First-principles data

crystal	symmetry	theory	ΔEf [eV/atom]	experimental value
tetragonal Mn₄Al₅Sn	P4/nmm, #129	DFT (r2SCAN)	-0.2	-
triclinic Al₄SnO₈	P1̄, #2	DFT (r2SCAN)	-2.9	-
ZnMoO4	P2/c	DFT (r2SCAN)	-2.0	ZnMoO4 (P-1): formation enthalpy -1139.7 kJ/mol
tetragonal TiGeO₄	I4̄m2, #119	r²SCAN+rVV10	-2.6	-
Cd2Nb2O7	I-42d	HSEsol	-2.2	-
monoclinic Bi₃AsO₆	C2/c, #15	DFT (r2SCAN)	-1.3	-
tetragonal Mg₅Rh₄Hg₂	P4/mmm, #123	DFT (r2SCAN)	-0.4	-
HgSn4Se4	C2/m	r²SCAN+rVV10	-0.4	-
MgBe2Cl6	Fdd2	DFT (r2SCAN)	-1.8	-
tetragonal LiMg₄Zn₂AlO₈	I4/mmm, #139	r²SCAN+rVV10	-2.7	-
RhSn12Ge2SbO32	Fmmm	hybrid DFT (HSE06)	-1.6	-
hexagonal Tl₄AlBr₃Cl₄	P6₃, #173	r²SCAN+rVV10	-1.3	-